Calculated properties

Ge [P63/mmc], Zn substituting for Ge (site 1 of 2), 1 in 36 by DFT-PBEsol => electronic density of states near the Fermi level (within about 0.4 eV) 0.466 states/eV per atom
Zr5Al2C3 [C2/m], neutral C on the Al site, supercell size: 30 atoms by DFT-PBEsol => electronic density of states near the Fermi level (within about 0.4 eV) 0.375 states/eV per atom
TaWSi4 [Cmmm], neutral missing W atom, supercell size: 36 atoms by RPBE => electronic density of states near the Fermi level (within about 0.4 eV) 0.336 states/eV per atom
TiRhCoAl [P4mm], (110) surface, film thickness 4.2 Å by DFT-r2SCAN => work function 4.64 eV